DFT-PBEsol predicts that the (100) surface of LiSbTe2 (space group P-421m) (11.0 Å film) (remark: doubtful: the cell's symmetry or starting geometry may have kept it from a lower structure) has a surface energy of 0.30 J/m².

PBE+D3(BJ) gives the (11-20) surface of RbLuOS (space group R3m) (7.4 Å film) (remark: doubtful: it includes the strain energy of another functional's geometry) a surface energy of 0.52 J/m².

DFT-PBE gives the (11-20) surface of AgSnTeSe (space group R3m) (6.3 Å film) a surface energy of 0.32 J/m².

DFT-PBEsol predicts that RuNi₂Cu₂(001) surface (space group C2/m) (8.1 Å thick film) has a surface energy of 2.10 J/m².

DFT-PBEsol gives CdPb(112̄0) surface (space group P6̄m2) (10.2 Å thick film) a surface energy of 0.37 J/m².

PET-OMAD-S (machine-learned potential) predicts that ordered Ta₀.₅Nb₁.₅VN₃(101̄0) surface (space group P6̄2m) (4.3 Å thick film) has a surface energy of 2.75 J/m².

PET-OMat-S (machine-learned potential) predicts that fcc Yb(001) surface (5.4 Å thick film) has a surface energy of 0.83 J/m².

MACE-MPA-0 (machine-learned potential) gives PtNi₃Al₄(100) surface (space group Cmmm) (11.6 Å thick film) a surface energy of 1.93 J/m².

r2SCAN+D4 gives wurtzite HgS(101̄0) surface (3.6 Å thick film) (remark: doubtful: it includes the strain energy of another functional's geometry) a surface energy of 0.25 J/m².

PET-OMAD-S (machine-learned potential) gives the (101) surface of epsilon-TiH2 (space group I4/mmm) (10.1 Å film) a surface energy of 1.37 J/m².

DFT-PBE gives the (010) surface of Ta2Nb3N5 (space group Amm2) (22.2 Å film) a surface energy of 3.06 J/m².

DFT-PBE gives ordered Zr₀.₅Ti₀.₅Si₂(010) surface (space group Amm2) (5.4 Å thick film) (remark: doubtful: it includes the strain energy of another functional's geometry) a surface energy of 1.99 J/m².

vdW-DF-cx predicts that L12 Pt₃Fe(111) surface (8.9 Å thick film) (remark: not the ground state; doubtful: it includes the strain energy of another functional's geometry) has a surface energy of 2.22 J/m².

PET-OMAD-S (machine-learned potential) predicts that ZrTiN(010) surface (space group Cmmm) (11.5 Å thick film) has a surface energy of 2.35 J/m².

optB88-vdW gives the (100) surface of Zr2Ga (space group I4/mcm) (6.6 Å film) (remark: doubtful: it includes the strain energy of another functional's geometry) a surface energy of 2.21 J/m².

MACE-MPA-0 (machine-learned potential) predicts that TaW(100) surface (space group Cmmm) (8.1 Å thick film) has a surface energy of 3.25 J/m².